Calculated properties

Calculations on ordered BaLaAgSe0.5S2.5 (Cm, no. 8) with DD-r2SCANH+SOC yield a computed minimum direct band gap of 2.579 eV. With RS-DDH+SOC, we obtain for NaCl2 (I4/mmm, no. 139) a computed minimum direct band gap of 5.996 eV. Calculations on Ca3AsIBr2 (P4/mmm, no. 123) with DFT (PBEsol) yield a computed minimum direct band gap of 1.287 eV. With DFT (PBEsol), we obtain for TiGeO4 (Cmmm) (at 15 GPa) a computed minimum direct band gap of 1.313 eV.